crystal & system & method & remark & calculated centroid of the minority-spin Ge p-derived in-gap level, measured from the valence band maximum [eV] & calculated minority-spin Ge p gap-level bottom above the VBM [eV] & calculated top of the minority-spin Ge p level in the gap above the valence band edge [eV] & occupation of the in-gap Ge p level in the minority-spin channel [%] & Ge-projected weight of the minority-spin Ge p level within the bandgap [%] \\
\hline
InAlP$_{2}$ (P-4m2) with 3.12% Ge substitution for P (6.8×10²⁰ cm⁻³) & chemically ordered alloy, periodic neutral impurities, r2SCAN lattice of the undoped host, spin-orbit coupling neglected & LAK on r²SCAN geometries & not checked against measurements & 0.66 & 0.60 & 0.80 & 0.0 & 28 \\